First-principles data

When the Al–vacancy complex (AlTi–VO) in tetragonal strontium titanate (charge +2, spin 1/2, on the O site with 4 Sr and 2 Ti at a mean 2.49 Å, about C1 symmetry, nucleus: Sr with 12 O at 2.65 to 2.91 Å, 2.79 Å from the atom with the most spin) is calculated with PBEsol on HSE06 geometries (remark: some of the distortion may be the host's own), the C_Q(⁸⁷Sr) is -12.7 MHz and the N↑ − N↓ in the atom's Voronoi cell is -0.003 electrons.

We ran r²SCAN on HSE06 geometries on Sr on Hf's site next to interstitial Cu in monoclinic HfO2 [P21/c] (charge 0, spin 1/2, about C1 symmetry, nucleus: Sr with 7 O at 2.27 to 2.48 Å, part of the defect, 3.04 Å from the atom with the most spin) and found that its C_Q(⁸⁷Sr) is 50.1 MHz and its N↑ − N↓ in the atom's Voronoi cell is -0.001 electrons.